First-principles data

At the PET-OMAD-S (machine-learned potential) level, ZrGeSiN4 (space group Cm) shows a minimum optical phonon frequency ω_min at the Γ point (imaginary modes negative) of 58.79 cm^-1.
According to LDA, BaSrHf2O6 (space group R3m) has a minimum optical phonon frequency ω_min at the Γ point (imaginary modes negative) of -146.1 cm^-1.
According to SevenNet-0 (machine-learned potential), Ni3CoHf2Si4 (space group C222) has a minimum optical phonon frequency ω_min at the Γ point (imaginary modes negative) of 35.11 cm^-1.
At the PBEsol level, inverse perovskite SnCa3O (+6.75% [001]/[110] shear strain) shows a minimum optical phonon frequency ω_min at the Γ point (imaginary modes negative) of 94.68 cm^-1.
According to PET-MAD-S 1.6 (machine-learned potential), FeSi-type RuSi has a minimum optical phonon frequency ω_min at the Γ point (imaginary modes negative) of 137.3 cm^-1.
At the MACE-MPA-0 (machine-learned potential) level, TiScIn2O6 (space group I4/m) shows a minimum optical phonon frequency ω_min at the Γ point (imaginary modes negative) of -207.5 cm^-1.
According to PBE, MoAl2 (space group Fm-3m) has a minimum optical phonon frequency ω_min at the Γ point (imaginary modes negative) of 258.3 cm^-1.
At the PET-OMat-S (machine-learned potential) level, AlGaInP3 (space group P3m1) shows a minimum optical phonon frequency ω_min at the Γ point (imaginary modes negative) of 58.23 cm^-1.
At the MACE-MPA-0 (machine-learned potential) level, Ru3TiO8 (space group C2/m) shows a minimum optical phonon frequency ω_min at the Γ point (imaginary modes negative) of -71.61 cm^-1.
According to PET-OMAD-S (machine-learned potential), VZr2N3 (space group P-3m1) has a minimum optical phonon frequency ω_min at the Γ point (imaginary modes negative) of 149.7 cm^-1.
According to PBE, ordered Ge0.5Si0.5O2 (space group F-43m) has a minimum optical phonon frequency ω_min at the Γ point (imaginary modes negative) of -129.6 cm^-1, an ε∞ (isotropic average) of 2.178, a polarization-averaged long-wavelength refractive index of 1.476 and a birefringence (ne − no) of 0.000.
At the PBEsol level, TiW (space group P21/m) (+0.5% biaxial strain in the (001) plane) shows a minimum optical phonon frequency ω_min at the Γ point (imaginary modes negative) of 130.4 cm^-1.
At the MACE-MPA-0 (machine-learned potential) level, ZrPbTe3 (space group P4mm) (remark: doubtful: it relaxed to a cell whose proportions differ from the given one's by over 8%) shows a minimum optical phonon frequency ω_min at the Γ point (imaginary modes negative) of -35.12 cm^-1.
At the LDA level, tetragonal PdO (space group P42/mmc) shows a minimum optical phonon frequency ω_min at the Γ point (imaginary modes negative) of 162.0 cm^-1.
At the PBEsol level, Cd5SSe2Te2 (space group R3m) shows a minimum optical phonon frequency ω_min at the Γ point (imaginary modes negative) of 21.76 cm^-1.
According to PBE, Mg4Sb2O9 (space group P-3c1) has a minimum optical phonon frequency ω_min at the Γ point (imaginary modes negative) of 86.44 cm^-1.
At the PBEsol level, B20 CoSi (space group P2_13) (uniaxial strain ε = +2% along [001]) shows a minimum optical phonon frequency ω_min at the Γ point (imaginary modes negative) of 195.7 cm^-1.
At the MACE-MPA-0 (machine-learned potential) level, VHfN2 (space group Pmmn) shows a minimum optical phonon frequency ω_min at the Γ point (imaginary modes negative) of 83.59 cm^-1.
At the PET-OMat-S (machine-learned potential) level, AuHf2 (space group I4/mmm) ((001) in-plane biaxial strain of +4.5%, no out-of-plane cell relaxation) shows a minimum optical phonon frequency ω_min at the Γ point (imaginary modes negative) of 55.95 cm^-1.
At the PBE level, YbNaSe2 (space group R-3m) (uniaxial strain ε = -3% along [1-100]) shows a minimum optical phonon frequency ω_min at the Γ point (imaginary modes negative) of 101.9 cm^-1.
At the PET-MAD-S 1.6 (machine-learned potential) level, Al3GaNSb3 (space group Cm) shows a minimum optical phonon frequency ω_min at the Γ point (imaginary modes negative) of -118.8 cm^-1.
According to PET-MAD-S 1.6+D3(BJ) (machine-learned potential), In4Se3S (space group P3m1) has a minimum optical phonon frequency ω_min at the Γ point (imaginary modes negative) of 19.34 cm^-1.
According to LDA, TeSe3 (space group P4/mmm) (uniaxial strain ε = +1.6% along [001]) has a minimum optical phonon frequency ω_min at the Γ point (imaginary modes negative) of 62.20 cm^-1.
According to PET-MAD-S 1.6 (machine-learned potential), ordered LaCl1.5Br1.5 (space group P-6) has a minimum optical phonon frequency ω_min at the Γ point (imaginary modes negative) of 77.91 cm^-1.